First-principles data

r²SCAN on HSE06 geometries run on wurtzite GaN (P63mc, #186), Fe_Ga–Si_Ga pair, charge +1, spin 5/2, about C1 symmetry, nucleus: Ga with 4 N at 1.94 to 1.96 Å, 3.19 Å from the atom with the most spin finished: CQ(⁶⁹Ga) = 4.88 MHz, Voronoi atomic spin population ρ = 0.010 electrons
hybrid DFT (HSE06) run on monoclinic Ga2O3, Os_Ga defect, charge +2, spin 3/2, on the Ga site with 6 O at a mean 2.00 Å, about Cs symmetry, nucleus: Ga with 6 O at 1.90 to 2.19 Å, 3.17 Å from the atom with the most spin, mean of 2 alike finished: CQ(⁶⁹Ga) = 13.6 MHz, quadrupolar asymmetry parameter ηQ = 0.75, Voronoi atomic spin population ρ = 0.007 electrons, local s-channel spin population (PAW-sphere projection) = 0.003 electrons, p-projected spin magnetization within the atom's PAW sphere = 0.004 electrons, Nd↑ − Nd↓ in the atom's PAW sphere = 0.001 electrons